Calculated properties

With HSE06+D3, we obtain for triclinic C6H12As2O8 (P-1) a calculated minimum vertical band gap of 3.484 eV. With HSE06+D3(BJ), we obtain for triclinic C18H8B2N4O4 (P-1) (at 3 GPa) a calculated minimum vertical band gap of 1.512 eV. With evGW0@PBEsol, we obtain for triclinic Zn3P2O8 (P-1) a calculated minimum vertical band gap of 6.364 eV. With HSE06+D3(BJ), we obtain for triclinic C22H12O2 (P1) a calculated minimum vertical band gap of 2.034 eV and a directional harmonic mean hole mass ⟨1/mh*⟩⁻¹ of 3.340 mₑ. With HSEsol, we obtain for tetragonal FeIn3 (P4_2/mnm) (remark: doubtful: a missing or small moment may come from starting with too little spin, or none) a calculated minimum vertical band gap of 0.889 eV. With DD-PBE0+SOC, we obtain for HfZr3O8 (P422) a calculated minimum vertical band gap of 5.806 eV and a median optical transition energy of 10.31 eV. Calculations on BaYbCu2Se2F2 (P4mm) (on the lattice of BaEuCu2Se2F2) with hybrid DFT (HSE06) (remark: doubtful: the pseudopotential, basis or grid may have caused an error; 4f levels left out) yield a calculated minimum vertical band gap of 2.344 eV. With hybrid DFT (HSE06), we obtain for rhombohedral Ca6MoWO12 (R-3) (+1% uniaxial strain along [11-20]) a calculated minimum vertical band gap of 4.155 eV.